- polar orthorhombic (Pca21) ZrO2 with Y on 12.5% of the cation sites and compensating vacancies on 3.12% of the O sites, (111) film at 0% biaxial strain, one quasi-random Zr28Y4O62 cell: r²SCAN+rVV10 (remark: a more distorted form of the stress-free polar phase is lower) average Bader charge of O -1.35 e